## Sr4La3Te4Cl6 in R-3m
r²SCAN results
total magnetic moment per atom: 0.00 Bohr magnetons per atom

## TbPd2Zn in Fm-3m
PBE results
remark: 4f moments left out
total magnetic moment per atom: 0.00 Bohr magnetons per atom

## NiFeF6 in P4/m
r2SCAN+U results
total magnetic moment per atom: 0.00 Bohr magnetons per atom

## CsCuPd2S4 in Cmmm
r²SCAN results
total magnetic moment per atom: 0.00 Bohr magnetons per atom

## Cs2Zn3As3 in P-62m
PBE results
total magnetic moment per atom: 0.00 Bohr magnetons per atom

## VAu in P4/mmm
PBE results
total magnetic moment per atom: 0.00 Bohr magnetons per atom

## rocksalt GdAs
PBE results
total magnetic moment per atom: 3.50 Bohr magnetons per atom

## Ca4UO5 in R-3m
r2SCAN+U results
remark: the magnetic order is undecided
total magnetic moment per atom: 0.35 Bohr magnetons per atom

## Mn3Cr2O8 in R-3m
r²SCAN results
total magnetic moment per atom: 1.31 Bohr magnetons per atom

## Zn3NiS4 in Pm-3m
r²SCAN results
total magnetic moment per atom: 0.00 Bohr magnetons per atom

## Mg4CdZnN4 in P4/mmm
r²SCAN results
total magnetic moment per atom: 0.00 Bohr magnetons per atom

## BiCuO3 in R3c
r²SCAN results
total magnetic moment per atom: 0.00 Bohr magnetons per atom

## Ca2CoNbO6 in P21/c
r²SCAN results
total magnetic moment per atom: 0.00 Bohr magnetons per atom

## MnCl2·2H2O in C2/m
r2SCAN+rVV10 results
total magnetic moment per atom: 0.00 Bohr magnetons per atom

## Na2AgBr3 in P4/nmm
optB86b-vdW results
total magnetic moment per atom: 0.00 Bohr magnetons per atom

## LaBiAl2O6 in Imm2
HSE06 results
total magnetic moment per atom: 0.00 Bohr magnetons per atom

## LiLuI4 in P2/c
r2SCAN+rVV10 results
total magnetic moment per atom: 0.00 Bohr magnetons per atom

## Dion–Jacobson perovskite RbSr2Nb3O10
PBE results
total magnetic moment per atom: 0.00 Bohr magnetons per atom

## Ta4VC5 in I4/mmm
r²SCAN results
total magnetic moment per atom: 0.00 Bohr magnetons per atom

## NaTlGa2Se4 in I422
r2SCAN+rVV10 results
total magnetic moment per atom: 0.00 Bohr magnetons per atom

## SrPa2O6 in P-31m
r²SCAN results
total magnetic moment per atom: 0.00 Bohr magnetons per atom

## Zr3Os3BeSi2 in P-62m
r²SCAN results
total magnetic moment per atom: 0.00 Bohr magnetons per atom

## Ca3SiN in Pm-3m
r²SCAN results
total magnetic moment per atom: 0.12 Bohr magnetons per atom

## NiMnMoO6 in P312
r2SCAN+U results
total magnetic moment per atom: 0.11 Bohr magnetons per atom

## Rb2CuFeCl6 in C2/m
r2SCAN+U+rVV10 results
remark: the magnetic order is undecided
total magnetic moment per atom: 0.00 Bohr magnetons per atom

## SrNb2O6 in P63/m
r²SCAN results
total magnetic moment per atom: 0.00 Bohr magnetons per atom

## LiIrTe4 in P21/c
r²SCAN results
total magnetic moment per atom: 0.00 Bohr magnetons per atom

## ScTi2Cl6 in C2
r2SCAN+U+rVV10 results
total magnetic moment per atom: 0.11 Bohr magnetons per atom

## HfGeO4 in I41/amd
PBE results
total magnetic moment per atom: 0.00 Bohr magnetons per atom

## Co2Ga2Se2S3 in P-3m1
r²SCAN results
total magnetic moment per atom: 0.00 Bohr magnetons per atom

## CrNiSb2 in P-3m1
r²SCAN results
total magnetic moment per atom: 0.00 Bohr magnetons per atom

## CsRb2As in Fm-3m
r2SCAN+rVV10 results
total magnetic moment per atom: 0.00 Bohr magnetons per atom